Simulation summary

oxygen vacancy near the interface of silicon (001) with HfO₂, 1.1 Å into the amorphous HfO2 from interface 1, the upper (001) face of Si against HfO2, at a site bonded to 2 Hf + 1 Si
functional: TASK
remark: one site in one model; shallow levels aren't counted
stable charge across the gap of Si: 0.00 e

Si dangling bond (backed by two Si and one O) with P in place of the Si near the interface of HfO2/SiO2 on Si(001), 0.6 Å into the Si from interface 1, the upper (001) face of Si against SiO2
functional: HSE06
remark: one site in one model; shallow levels aren't counted
stable charge across the gap of Si: 0.00 e

Si vacancy near the Si₃N₄/Si(001) interface, 2.5 Å into the Si from interface 2, at a site bonded to 4 Si
functional: r2SCAN
remark: one site in one model; shallow levels aren't counted; includes a wider rearrangement of the stack
stable charge across the gap of Si: 0.00 e

O vacancy near the SiO₂/Si(001) interface (model 3), 0.3 Å into the Si from interface 1, at a site bonded to 2 Si
functional: TASK
remark: one site in one model; shallow levels aren't counted
stable charge across the gap of Si: 0.00 e

a Si dangling bond (backed by two N and one O) with added NH2 near the interface of Si4O5N2 on Si(001), 1.9 Å into the amorphous Si4O5N2 from interface 1
functional: HSE06
remark: one site in one model; shallow levels aren't counted; a lower structure may be missing
stable charge across the gap of Si: 0.00 e

trivalent Si center back-bonded to two N atoms and one O atom near the Si(001)/Si₂N₂O interface, 3.5 Å into the amorphous Si2N2O from interface 1
functional: r2SCAN
remark: one site in one model; shallow levels aren't counted
stable charge across the gap of Si: 0.00 e

Si_3≡Si• + H near the Al₂O₃/Si(001) interface, 0.6 Å into the Si from interface 2, the lower (001) face of Si against Al2O3
functional: r2SCAN
remark: one site in one model; shallow levels aren't counted; a lower structure may be missing
stable charge across the gap of Si: 0.00 e